Computed values

Q: What does r2SCAN+rVV10 give for rhombohedral Bi₃GaSe₆ [R3m]?
A: The ρ is 7.16 g/cm^3, the decomposition energy ΔEd (compound minus competing phases) is 76 meV/atom and the atomization energy per atom is 3.11 eV per atom.

Q: What does r2SCAN+rVV10 give for a (202̄1) slab of trigonal Rb₂Cd₂Si₂O₇ [P3̄1m]?
A: The surface energy is 0.84 J/m2.

Task: estimate the HSE06 result for cubic Pt₂In₂O₇ [Fd3̄m].
Answer: calculated smallest direct band-gap energy Eg,dir 3.82 eV

Q: What does r2SCAN give for a (102̄) slab of triclinic Pd₄Cu₅Sb [P1̄]?
A: The WF is 4.78 eV.